compound  space group  theory  remark  formation energy per atom [eV per atom]
TaS  P-6m2, No. 187  RPA@r2SCAN  -  -0.87
ZrCo$_{3}$Si$_{2}$  P6/mmm, No. 191  BEEF-vdW  -  -0.64
FeGaSi  F-43m, No. 216  r2SCAN-L  doubtful: a missing or small moment may come from starting with too little spin, or none  0.05
Hf4C2AsSe  P-6m2  DFT-r2SCAN  -  -1.24